Formula  System  Theory  Remark  Partial charge of the attacked boron from Bader analysis [e]  Bader charge on the leaving O atom [e]
borophosphosilicate glass with three B and two P to 14 Si (modelled as Si28B6P4O75)  reaction B-O + HBr → B-Br + H-O of one molecule with one B-O bond, at one 1.38 Å bond picked for a low transition state, with the attacked B bonded to 3 O, and the leaving O to 1 B and 1 Si at an angle of 127° to the bond, before the molecule comes  r²SCAN+rVV10  the glass is a bond-switching model  2.41  -1.63